PtK2RbO2 (Pnnm) by r2SCAN meta-GGA => compression modulus 26 GPa
Pd2YSr (P4/mmm) by r2SCAN meta-GGA => compression modulus 61 GPa
GaCa5Si2 (I4/mcm) by r2SCAN meta-GGA => compression modulus 39 GPa
MoW4V (P-3m1) by r2SCAN meta-GGA => compression modulus 293 GPa
rock salt SnAs (Fm-3m) by r2SCAN meta-GGA => compression modulus 72 GPa
Ag2IrY8 (C2/m) by r2SCAN meta-GGA => compression modulus 58 GPa
Mn3ScGe2 (P63/mmc) by r2SCAN meta-GGA => compression modulus 86 GPa
RuCaB4 (Cmmm) by r2SCAN meta-GGA => compression modulus 201 GPa
BaBr2·H2O (Pnma) by r2SCAN meta-GGA => compression modulus 26 GPa
La2Ir3Ga (R-3m) by r2SCAN meta-GGA => compression modulus 152 GPa
Bi5In4 (C2/m) by r2SCAN+rVV10 => compression modulus 47 GPa
PdAg5F8 (I-4) by r2SCAN meta-GGA => compression modulus 67 GPa
In3RhNi2Y3 (P-62m) by r2SCAN meta-GGA => compression modulus 96 GPa
Ni3Mo2O11Te (C2/m) by r2SCAN+U => compression modulus 106 GPa
GaCu2EuSr2O7 (Ima2) by r2SCAN meta-GGA => compression modulus 125 GPa
Al5ZrY4 (P4/mmm) by r2SCAN meta-GGA => compression modulus 71 GPa
C24H16Cl2Cu2N2O2 (P-1) by r2SCAN+rVV10 => compression modulus 19 GPa
YTaIr2Sb2 (Pmn21) by r2SCAN meta-GGA => compression modulus 144 GPa
In2Au6Si (R-3m) by r2SCAN meta-GGA => compression modulus 110 GPa
MgSb2S4 (C2/m) by r2SCAN+rVV10 => compression modulus 27 GPa
CdSrAs2O7 (P-1) by r2SCAN meta-GGA => compression modulus 75 GPa
ScZr2Al (I-4m2) by r2SCAN meta-GGA => compression modulus 88 GPa
Ca2NbPt3Si4 (P-4m2) by r2SCAN meta-GGA => compression modulus 132 GPa
Al3MnZr3Si2 (P-62m) by r2SCAN meta-GGA => compression modulus 127 GPa
Tm4Na5Si4O16F (I-4) by r2SCAN meta-GGA => compression modulus 125 GPa
RbAg5Se3 (P4/nbm) by r2SCAN meta-GGA => compression modulus 39 GPa
MnGd3B7 (Cmcm) by r2SCAN meta-GGA => compression modulus 154 GPa
Zn2Ag4La3 (C2/m) by r2SCAN meta-GGA => compression modulus 58 GPa
NbTe3 (Cmcm) by r2SCAN+rVV10 => compression modulus 43 GPa
AgCuTi (P4/nmm) by r2SCAN meta-GGA => compression modulus 124 GPa
Ir2Rh2FeY2B4 (Fmmm) by r2SCAN meta-GGA => compression modulus 207 GPa
Fe6VSi5 (Immm) by r2SCAN meta-GGA => compression modulus 246 GPa